PBEsol on HSE06 geometries run on alpha-Al2O3, point defect Tc_Al, charge +1, spin 3/2, about C3 symmetry, nucleus: Al with 6 O at 1.85 to 1.97 Å, 3.3 Å from the atom with the most spin, mean of 3 alike (remark: the isotropic part lacks core polarization) finished: isotropic ²⁷Al hyperfine coupling a = 5.61 MHz, axial ²⁷Al hyperfine coupling b (A∥ = a + 2b) = 0.83 MHz
PBEsol on HSE06 geometries run on wurtzite AlN (P63mc), Ga on Al's site next to Y on Al's site, charge +1, spin 1/2, about C1 symmetry, nucleus: Al with 4 N at 1.85 to 1.91 Å, 1.91 Å from the atom with the most spin (remark: the isotropic part lacks core polarization) finished: isotropic ²⁷Al hyperfine coupling a = -16.1 MHz, axial ²⁷Al hyperfine coupling b (A∥ = a + 2b) = 0.34 MHz